DFT results

## alpha-quartz silicon dioxide (space group P3_221, no. 154), fluorine in an interstitial position, C1 geometry, q = 0
HSE06 at r2SCAN's lattice results
d(F–Si) at the defect: 1.609 Å

## diamond cubic elemental silicon, complex formed by substitutional zinc and fluorine in an interstitial position, C1 geometry, q = +1
RPBE at r2SCAN's lattice results
defect bond length d_F-Si from a single-k-point calculation in the 64-site supercell: 1.659 Å